Calculated properties

When a (0 1 0)-oriented MgPd3P surface in #11 (5.9 Å slab) is calculated with GGA-PBEsol, the density of states within about 0.2 eV of the Fermi level is 0.429 states/eV per atom.

We ran vdW-DF-C09 on a (0 0 1)-oriented Sr5Sn2 surface in #15 (12.6 Å slab) and found that its density of states within about 0.2 eV of the Fermi level is 0.699 states/eV per atom.

When a (10-10)-oriented Zr3PdAu2Zn3 surface in #189 (19.3 Å slab) is calculated with optB88-vdW, the density of states within about 0.2 eV of the Fermi level is 0.771 states/eV per atom.

We ran DFT-LDA on SrMnNiAs2 in #119 and found that its density of states within about 0.2 eV of the Fermi level is 0.945 states/eV per atom, its spin polarisation near the Fermi level is 0.66 % and its largest spin moment on one atom is 2.307 μB.

We ran GGA-PBEsol on a (1 0 1)-oriented TaPd surface in #123 (11.5 Å slab) and found that its density of states within about 0.2 eV of the Fermi level is 0.976 states/eV per atom.

When the (001) surface of ScNiGa2 in Cmcm (12.8 Å film) is calculated with vdW-DF2, the density of states within about 0.2 eV of the Fermi level is 0.601 states/eV per atom.

We ran HSE12s on a (1 1 0)-oriented VRh3Ga2 surface in #123 (8.0 Å slab) and found that its density of states within about 0.2 eV of the Fermi level is 0.448 states/eV per atom.

When the (10-10) surface of Au5Ag in P-62m (12.9 Å film) is calculated with HSE (remark: doubtful), the density of states within about 0.2 eV of the Fermi level is 0.212 states/eV per atom.

When Sc5ZrIn4 in #123 is calculated with optB88-vdW, the density of states within about 0.2 eV of the Fermi level is 0.834 states/eV per atom.

When a (1 0 0)-oriented TiPt surface in #62 (10.1 Å slab) is calculated with r²SCAN, the density of states within about 0.2 eV of the Fermi level is 0.899 states/eV per atom.

When a (10-10)-oriented La3AuGa3Ge2 surface in #189 (6.3 Å slab) is calculated with r²SCAN, the density of states within about 0.2 eV of the Fermi level is 0.332 states/eV per atom.

When a (11-20)-oriented SrCu3 surface in #194 (10.4 Å slab) is calculated with r²SCAN (remark: doubtful), the density of states within about 0.2 eV of the Fermi level is 0.520 states/eV per atom.

When a (1 1 0)-oriented NbRu2Fe surface in #123 (8.8 Å slab) is calculated with DFT-LDA, the density of states within about 0.2 eV of the Fermi level is 1.072 states/eV per atom, the spin polarisation near the Fermi level is -3.32 % and the largest spin moment on one atom is 2.793 μB.

When Ta2NbAsP2 in Amm2 is calculated with r²SCAN+D3(BJ)-ATM+SOC, the density of states within about 0.2 eV of the Fermi level is 0.154 states/eV per atom.

When a thin film exposing the (100) face of HfTi2Al2 (ca. 7 Å thick, in the ordered crystal's own setting, outermost Al sites occupied by In) is calculated with HSE12s, the density of states within about 0.2 eV of the Fermi level is 0.693 states/eV per atom.

We ran GGA-PBEsol on Tl2WBr6 in #87 and found that its density of states within about 0.2 eV of the Fermi level is 1.067 states/eV per atom, its shear modulus (Hill average) is 5.21 GPa, its Young's modulus (Hill average) is 14.35 GPa, its elastic constant C11 is 34.77 GPa, its elastic constant C12 is 8.71 GPa and its elastic constant C13 is 15.87 GPa.